{"formula": "subsurface chlorine occupying an interstitial position in Si-terminated tetragonal MoSi2(112)", "case": "1.2 Cl nm⁻², minimum-energy subsurface site no deeper than 2.15 Å", "xc": "rev-vdW-DF2", "remark": "a host atom moved far off its site; metastable, as a structure with a displaced host atom lies over 1 eV lower", "frequency ν of the softest of the three localized Cl modes with the host held fixed [cm⁻¹]": 217, "vibrational wavenumber of Cl in the frozen host (intermediate mode of three) [cm⁻¹]": 250, "highest of the three vibrational frequencies of Cl (host atoms fixed) [cm⁻¹]": 399}